First-principles data

Crystal  System  Functional  Remark  Atoms-in-molecules (AIM) charge on N in the ground state [e]  QTAIM charge of N in the presence of the core hole, including the hole's charge [e]
a-Si3N4 with 4.3 NH2/nm² and 4.3 NH/nm²  surface N atom (bonded to H and 2 Si, and to Hf of the adsorbate; donating an H bond to N; 2.1 Å below the adsorbate-free surface's top heavy atom) beside the adsorbed product of the step N-H* + Hf(NMe2)4 → N-Hf(NMe2)3* + HNMe2, coverage 0.86 × 10¹⁴ cm⁻²  r²SCAN on r²SCAN+rVV10 geometries  one small patch, and a learned potential made the glass; the surface is metastable, as it has a lower form; the product may have lower forms  -1.94  -1.58